Calculated properties

compound; symmetry; functional; result
Bi₃S₄; R-3m, rhombohedral; r2SCAN+rVV10; "imaginary part of the dielectric constant due to interband transitions at 3 eV 21; imaginary part of the dielectric constant due to interband transitions at 5 eV 5.6"
CaMgAg₂Al₂; P-3m1, trigonal; r²SCAN; "imaginary part of the dielectric constant due to interband transitions at 3 eV 9.8; imaginary part of the dielectric constant due to interband transitions at 5 eV 3.7"
InSn₂Bi; I-42d, tetragonal; r2SCAN+rVV10; "imaginary part of the dielectric constant due to interband transitions at 3 eV 18; imaginary part of the dielectric constant due to interband transitions at 5 eV 6.2"
DyAl; Pbcm, orthorhombic; r²SCAN; "imaginary part of the dielectric constant due to interband transitions at 3 eV 13; imaginary part of the dielectric constant due to interband transitions at 5 eV 8.0"
Zn11Sn; I41/amd; r²SCAN; "imaginary part of the dielectric constant due to interband transitions at 0.5 eV 164; imaginary part of the dielectric constant due to interband transitions at 0.75 eV 151; imaginary part of the dielectric constant due to interband transitions at 1 eV 110; imaginary part of the dielectric constant due to interband transitions at 1.25 eV 93; imaginary part of the dielectric constant due to interband transitions at 1.5 eV 74; imaginary part of the dielectric constant due to interband transitions at 2 eV 35"
Cu₁₃Ge₃MoS₁₆; P-43n, cubic; r²SCAN; "imaginary part of the dielectric constant due to interband transitions at 0.5 eV 2.7; imaginary part of the dielectric constant due to interband transitions at 0.75 eV 0.81; imaginary part of the dielectric constant due to interband transitions at 1 eV 3.2; imaginary part of the dielectric constant due to interband transitions at 1.25 eV 3.6; imaginary part of the dielectric constant due to interband transitions at 1.5 eV 8.8; imaginary part of the dielectric constant due to interband transitions at 2 eV 8.2"
CaAgO₂; C2/m, monoclinic; r²SCAN; "imaginary part of the dielectric constant due to interband transitions at 0.5 eV 23; imaginary part of the dielectric constant due to interband transitions at 0.75 eV 35; imaginary part of the dielectric constant due to interband transitions at 1 eV 20; imaginary part of the dielectric constant due to interband transitions at 1.25 eV 10; imaginary part of the dielectric constant due to interband transitions at 1.5 eV 6.7; imaginary part of the dielectric constant due to interband transitions at 2 eV 7.2"
zirconium monoboride; Pnma, orthorhombic; r²SCAN; "imaginary part of the dielectric constant due to interband transitions at 0.5 eV 21; imaginary part of the dielectric constant due to interband transitions at 0.75 eV 15; imaginary part of the dielectric constant due to interband transitions at 1 eV 14; imaginary part of the dielectric constant due to interband transitions at 1.25 eV 15; imaginary part of the dielectric constant due to interband transitions at 1.5 eV 13; imaginary part of the dielectric constant due to interband transitions at 2 eV 14"